Calculated properties

Formula; Symmetry; System; Method; Remark; Result
(100)-oriented intermetallic LaZr2Ir2 surface; I4/mmm, tetragonal; 4.5 Å film; DFT-HSE06; -; calculated VBM–CBM gap 0.00 eV
NbMo2Se4Te2; -; Mo-site Bi (next to 6 Se) in a sheet, 1 in 6; DFT (LDA); -; density of states within about 0.4 eV of the Fermi energy 0.543 states/eV per atom
intermetallic CaZr2Ir2; Fmmm, orthorhombic; -; DFT-HSE06; -; calculated VBM–CBM gap 0.00 eV
intermetallic Ag5Cu4; I4mm, tetragonal; neutral Ag vacancy defect (site 1 of 5), 36-atom cell, Ag-rich; DFT-r2SCAN; -; formation enthalpy 0.77 eV
chalcopyrite CuAlTe2; -; Al-site Rh, 1 in 8; DFT (LDA); doubtful: it includes the strain energy of another functional's geometry; ΔE_sub 1.42 eV
Hf2SnS6 (hafnium tin sulfide); P-31m, trigonal; two-dimensional crystal, 2 layers; optB88-vdW; -; conduction-band effective mass 0.39 mₑ
intermetallic Mg5Ag6Al; C2/m, monoclinic; Mg-site Ga (site 3 of 3), 1 in 10; DFT-r2SCAN; -; "unit cell dimension a 8.046 Å; unit-cell parameter b 13.74 Å; unit cell dimension c 4.590 Å; avg. dopant–NN distance (14 neighbors) 3.016 Å; relative variation of the volume per atom -0.977 %"
Al6PAsSb4; P1, triclinic; Al-site B (site 6 of 6), 1 in 24; DFT-HSE06; -; "calculated largest energy gap near the Fermi level 1.379 eV; calculated energy gap between occupied and unoccupied states 1.379 eV"